{"compound": "wurtzite CdS", "space_group": "#186", "method": "revPBE", "calculated band gap [eV]": 1.26, "observed": "band gap 2.42 eV (hexagonal)"}
{"compound": "Cu3NbTe2S2", "space_group": "#35", "method": "DFT (PBEsol)", "lowest optical phonon at the zone centre (negative if imaginary) [cm⁻¹]": 68.05}